Calculated properties

compound	system	functional	remark	Zr 3d5/2 chemical shift referenced to the substrate's own Zr 3d5/2 line [eV]
pristine monoclinic ZrO₂(-111)	surface Zr atom (bonded to 6 O; 1.4 Å below the surface's top heavy atom; one of 9 alike)	PBEsol ΔSCF on r2SCAN+rVV10 geometries	its lab check passed, but had no case like this; less sure for a transition metal in a compound	0.03